Simulation summary

* NaLi7O4 [P-43m]: SCAN (remark: doubtful: it includes the strain energy of another functional's geometry) energy of mixing from Li2O and Na2O in the Fm-3m structure 59.90 meV/atom
* CdHgS2 [Pmn2_1, No. 31], (100) surface plane, 12.7 Å slab: r2SCAN ionization energy 5.95 eV